First-principles data

* MnNi2As (#123), biaxial ε∥ = -1.6%, (001) plane: r²SCAN theoretical band-gap energy 0.0 eV
* YFeIrSi2 (#119), biaxial ε∥ = +1%, (001) plane: optB86b-vdW theoretical band-gap energy 0.0 eV
* Pd9Ni2Au (P4/mmm), at 6 GPa: GGA-PBEsol mean atomic volume 14 Å^3/atom
* rock-salt ZnTe (Fm-3m): GGA-PBEsol incompressibility 65 GPa; vs experimental value: ZnTe (cubic ZnS type, F-43m): bulk modulus = 51 GPa (mean cation polyhedral modulus, equals crystal's by symmetry)
* CaZrSiGeO7 (P1): HSE unit-cell edge length a 4.787 Å, cell length b 5.594 Å, cell length c 5.590 Å, mass per unit volume 4.000 g cm⁻³, mean nearest-neighbour (NN) spacing 1.764 Å, minimum first-shell coordination distance d_min of Ca 2.277 Å
* Ti2SnS6 (#164): r²SCAN (remark: doubtful: it includes the strain energy of another functional's geometry) formation energy from the elements -1.1 eV atom⁻¹
* Au2CdGeS4 (#121): HSE formation energy from the elements -0.2 eV atom⁻¹
* In3Al2P5 (#12): GAM (remark: doubtful: it includes the strain energy of another functional's geometry) formation energy from the elements 0.4 eV atom⁻¹
* SbP5 (#8), biaxial ε∥ = -3%, (001) plane: HSE06+D3(BJ) density of states within about 0.2 eV of the Fermi energy 0.061 states/eV per atom
* rock-salt LiBr (Fm-3m): r²SCAN (remark: doubtful: it includes the strain energy of another functional's geometry) E − EWZ 5.08 meV per atom
* RbMg3CdP3 (Pmm2): r²SCAN average electron effective mass 0.39 m_0
* In5Al3As4Sb4 (#160): PET-OMAD-S (machine-learned potential) incompressibility 50 GPa
* Ta5Sn3 (#140): PET-MAD-S 1.6 (machine-learned potential) single-crystal elastic constant C44 42.31 GPa, Poisson's ratio (Voigt–Reuss–Hill average) 0.303, polycrystalline longitudinal sound velocity 4.362 km s⁻¹, polycrystalline transverse sound velocity 2.320 km s⁻¹, Debye characteristic temperature from elastic data 288.7 K
* Ni3AuSn2Sb (#8): r²SCAN mean atomic volume 17 Å^3/atom
* MoAl4 (#87): GGA-PBEsol density of states within about 0.2 eV of the Fermi energy 0.514 states/eV per atom
* NaRuFeP2 (#119): PET-OMat-S (machine-learned potential) polycrystalline shear modulus in the Voigt-Reuss-Hill approximation 62.94 GPa, Hill Young's modulus EH 151.2 GPa, single-crystal elastic constant C11 214.7 GPa, single-crystal elastic constant C12 87.12 GPa, single-crystal elastic constant C13 37.48 GPa, single-crystal elastic constant C33 92.23 GPa